DFT results

Crystal, Symmetry, System, Method, Surface formation energy [J/m2]
Nb₂CuSi₂, No. 71, (112) surface plane, r²SCAN+rVV10, 2.20